{"compound": "PuOF(100) surface", "space_group": "#129", "system": "5.9 Å film", "method": "r2SCAN", "remark": "doubtful: it includes the strain energy of another functional's geometry", "E_surf [J/m²]": 0.9}
{"compound": "PdRhTi4(110) surface", "space_group": "#123", "system": "8.6 Å film", "method": "PBEsol", "E_surf [J/m²]": 2.2}